Simulation summary

DFT-PBEsol predicts that NbO6Pb2Sn in P4mm, tetragonal has an energy of formation of -1.8 eV/atom.
DFT-PBE predicts that CuPtSn2 in P-3m1, trigonal has an energy of formation of -0.3 eV/atom.
DFT-PBE gives BN3Sc2 in P63mc, hexagonal (remark: doubtful: it includes the strain energy of another functional's geometry) an energy of formation of -1.0 eV/atom.
DFT (LDA) predicts that Mg5ZnSe6 in C2/m has an energy of formation of -1.1 eV/atom.
DFT-PBE predicts that CdMnTe2 in P4/mmm, tetragonal (remark: not the ground state) has an energy of formation of -0.1 eV/atom.
PET-MAD-S 1.6 (machine-learned potential) gives cryolite-type F6LuNa3 in P21/c, monoclinic an energy of formation of -3.5 eV/atom.
DFT-r2SCAN gives Ni2SbTe2 in P63/mmc, hexagonal (remark: doubtful: it includes the strain energy of another functional's geometry) an energy of formation of -0.3 eV/atom.
DFT (LDA) gives HfSi4Ta in Pmma, orthorhombic an energy of formation of -0.5 eV/atom.